Compound  Symmetry  Case  Method  Remark  Result  experimental value
Hf$_5$SiN$_8$  F-43m  substitutional Al on the Hf site (Al$_{\mathrm{Hf}}$) (6-fold site), 20% Al-doped  DFT (LDA)  doubtful: the moment doesn't fit the electron count, so bands are partly filled on this k-mesh  computed largest gap near E$_F$ 1.444 eV; computed highest occupied to lowest unoccupied eigenvalue gap 0.000 eV  -
Mg$_2$SSe  R3m  neutral O interstitial (O$_{\mathrm{i}}$), periodic cell with 32 atoms  HSE06@PBE  -  computed largest gap near E$_F$ 3.351 eV; computed highest occupied to lowest unoccupied eigenvalue gap 3.351 eV  -
Ga3Te2Se  -  sheet  DFT-HSE06  -  computed largest gap near E$_F$ 2.325 eV; computed highest occupied to lowest unoccupied eigenvalue gap 2.325 eV  -
Cd$_5$Zn$_5$S$_2$Te$_8$  P1  -  DFT-r2SCAN  -  computed largest gap near E$_F$ 0.707 eV; computed highest occupied to lowest unoccupied eigenvalue gap 0.707 eV  -
HfSeTe  -  neutral Te vacancy defect (Vac$_{\mathrm{Te}}$) in a sheet, biaxial strain ε$_∥$ = +2%, cell size 36 atoms  DFT-PBE  -  computed largest gap near E$_F$ 0.393 eV; computed highest occupied to lowest unoccupied eigenvalue gap 0.000 eV  -
In$_2$AlPAs$_2$  Cm  neutral P vacancy defect (Vac$_{\mathrm{P}}$), periodic cell with 36 atoms  DFT-PBE  -  computed largest gap near E$_F$ 0.590 eV; computed highest occupied to lowest unoccupied eigenvalue gap 0.000 eV  -
HfZr$_3$O$_8$  I-42m  neutral O vacancy defect (Vac$_{\mathrm{O}}$) (next to 1 Hf and 1 Zr), periodic cell with 24 atoms  HSE06@PBE  -  computed largest gap near E$_F$ 3.390 eV; computed highest occupied to lowest unoccupied eigenvalue gap 1.818 eV  -
LiHS  Pmc2$_1$  neutral H vacancy defect (Vac$_{\mathrm{H}}$) (site 2 of 2), periodic cell with 24 atoms  DFT (LDA)  -  computed largest gap near E$_F$ 2.894 eV; computed highest occupied to lowest unoccupied eigenvalue gap 0.000 eV  -
ScInCS  P3m1  -  AM05  -  computed largest gap near E$_F$ 1.020 eV; computed highest occupied to lowest unoccupied eigenvalue gap 1.020 eV  -
willemite-II Si$_3$N$_4$  -  -  DFT (LDA)  -  computed largest gap near E$_F$ 3.910 eV; computed highest occupied to lowest unoccupied eigenvalue gap 3.910 eV  Si3N4 (amorphous): band gap = 5.0 eV (298 K)
double perovskite Ba$_2$ScNbO$_6$  -  -  DFT-HSE06  -  computed largest gap near E$_F$ 4.232 eV; computed highest occupied to lowest unoccupied eigenvalue gap 4.232 eV  -
InGa$_2$AlO$_6$  R3  neutral Ga-on-Al antisite defect (Ga$_{\mathrm{Al}}$), periodic cell with 40 atoms  DFT-PBE  -  computed largest gap near E$_F$ 2.342 eV; computed highest occupied to lowest unoccupied eigenvalue gap 2.342 eV  -
ScCu2InO4  P-3m1  -  HSEsol  -  computed largest gap near E$_F$ 2.129 eV; computed highest occupied to lowest unoccupied eigenvalue gap 2.129 eV  -
Mg8O7N  I4/mmm  far pair  SCAN  -  computed largest gap near E$_F$ 4.419 eV; computed highest occupied to lowest unoccupied eigenvalue gap 0.000 eV  -
SrAu$_2$O$_4$  I4$_1$/a  -  HSE06@PBE  -  computed largest gap near E$_F$ 3.284 eV; computed highest occupied to lowest unoccupied eigenvalue gap 3.284 eV  -
Pb$_8$SSe$_3$Te$_4$  C2/m  substitutional Bi on the Te site (Bi$_{\mathrm{Te}}$) (site 2 of 2), 25% Bi-doped  DFT-PBE  -  computed largest gap near E$_F$ 0.274 eV; computed highest occupied to lowest unoccupied eigenvalue gap 0.000 eV  -
TiGeSi$_2$O$_8$  Immm  neutral Ti-on-Si antisite defect (Ti$_{\mathrm{Si}}$), periodic cell with 36 atoms  DFT-r2SCAN  -  computed largest gap near E$_F$ 2.064 eV; computed highest occupied to lowest unoccupied eigenvalue gap 2.064 eV  -
Zn$_6$SSe$_3$Te$_2$  P3m1  neutral Te vacancy defect (Vac$_{\mathrm{Te}}$) (site 1 of 2), periodic cell with 36 atoms  DFT-PBE  -  computed largest gap near E$_F$ 0.278 eV; computed highest occupied to lowest unoccupied eigenvalue gap 0.278 eV  -
ordered inverse spinel Zn$_2$TiO$_4$  -  -  DFT-r2SCAN  -  computed largest gap near E$_F$ 2.777 eV; computed highest occupied to lowest unoccupied eigenvalue gap 2.777 eV  Zn2TiO4 (cubic inverse spinel, Fd-3m): optical gap = 3.44 eV (direct Tauc plot, phase assigned within multiphase powder, diffuse reflectance Tauc plot)
Al$_2$AsSb  P3m1  -  DFT-PBEsol  -  computed largest gap near E$_F$ 0.272 eV; computed highest occupied to lowest unoccupied eigenvalue gap 0.272 eV  -
Ge3Si7  Cm  -  RPBE  -  computed largest gap near E$_F$ 0.623 eV; computed highest occupied to lowest unoccupied eigenvalue gap 0.623 eV  Si0.7Ge0.3 (alloy, amorphous): optical gap = 1.5 eV (film, hydrogenated (a-SiGe:H), Tauc plot)
SiGe$_5$N$_8$  I-4  neutral O interstitial (O$_{\mathrm{i}}$), periodic cell with 28 atoms  MS2  -  computed largest gap near E$_F$ 2.256 eV; computed highest occupied to lowest unoccupied eigenvalue gap 2.256 eV  -
ScBiO$_3$  R3c  -  LDA+U  -  computed largest gap near E$_F$ 3.064 eV; computed highest occupied to lowest unoccupied eigenvalue gap 3.064 eV  -
CdHgZnSe3  Imm2  neutral Zn vacancy, 30-atom cell  DFT-PBEsol  -  computed largest gap near E$_F$ 0.262 eV; computed highest occupied to lowest unoccupied eigenvalue gap 0.000 eV  -
Ga$_2$AlP$_2$As  P3m1  neutral As vacancy defect (Vac$_{\mathrm{As}}$), periodic cell with 24 atoms  DFT-PBEsol  -  computed largest gap near E$_F$ 0.307 eV; computed highest occupied to lowest unoccupied eigenvalue gap 0.000 eV  -
Ga8Se7S  P3m1  -  HSE06@PBE  -  computed largest gap near E$_F$ 1.541 eV; computed highest occupied to lowest unoccupied eigenvalue gap 1.541 eV  -
SnSiO$_4$  Cmmm  substitutional Bi on the Sn site (Bi$_{\mathrm{Sn}}$), 1 out of 8  PBE0+D3(BJ)  doubtful  computed largest gap near E$_F$ 1.406 eV; total spin moment m$_s$ of the cell 1 μ_B  -
Ge$_2$SiN$_4$  P2$_1$/m  substitutional Bi on the Ge site (Bi$_{\mathrm{Ge}}$) (site 2 of 2), 1 out of 8  PBEsol+D3(BJ)  -  computed largest gap near E$_F$ 0.958 eV; computed highest occupied to lowest unoccupied eigenvalue gap 0.000 eV  -
Ge3Si3N8  R-3m  neutral N vacancy (next to 3 Ge and 1 Si), 28-atom cell  BLYP  -  computed largest gap near E$_F$ 0.713 eV; computed highest occupied to lowest unoccupied eigenvalue gap 0.000 eV  -
In$_2$Ga$_3$Al$_2$As$_7$  P1  -  DFT-r2SCAN  -  computed largest gap near E$_F$ 0.958 eV; computed highest occupied to lowest unoccupied eigenvalue gap 0.958 eV  -
In$_2$GaPAs$_2$  Imm2  -  r²SCANh  doubtful: the step to a band edge, which was taken from another method's bands, may not hold here  computed largest gap near E$_F$ 0.685 eV; computed highest occupied to lowest unoccupied eigenvalue gap 0.685 eV  -
ScInN$_2$  Pmmn  neutral In vacancy defect (Vac$_{\mathrm{In}}$), periodic cell with 32 atoms  DFT-r2SCAN  doubtful: the moment doesn't fit the electron count, so bands are partly filled on this k-mesh  computed largest gap near E$_F$ 1.953 eV; computed highest occupied to lowest unoccupied eigenvalue gap 0.000 eV  -